DFT results

Formula	Case	Method	Remark	O-Si bond distance [angstrom]	O(surface)-Mo(adsorbate) bond distance [angstrom]
α-cristobalite SiO2(101) with 4.9 single silanols per nm²	surface O atom (bonded to Si, and to Mo of the adsorbate; 0.3 Å below the adsorbate-free surface's top heavy atom) beside the adsorbed product of the step O-MoCl4* + iPrOH → O-MoCl3(OiPr)* + HCl (earlier: MoCl5 binds at O-H and loses Cl as HCl), coverage 0.61 per nm²	r²SCAN+rVV10	the product may have lower forms	1.65	1.88